Calculated properties

Q: What does OFR2 give for HfFeIrIn [F4̄3m] (-2.4% equibiaxial strain in (110))?
A: The volume per atom is 15.2 Å3/atom.

Task: estimate the GFN1-xTB (tight binding) result for Ga₄PAs₂Sb [R3m] (remark: without LO-TO splitting).
Answer: highest-frequency Γ mode without LO–TO splitting 325 cm⁻¹